{"formula": "Mn₁₅O₁₆", "sg": "P4/mmm, no. 123", "xc": "r2SCAN+U", "heat of formation [eV atom⁻¹]": -1.98}
{"formula": "SrZnSi", "sg": "P6₃/mmc, no. 194", "xc": "r2SCAN meta-GGA", "heat of formation [eV atom⁻¹]": -0.51}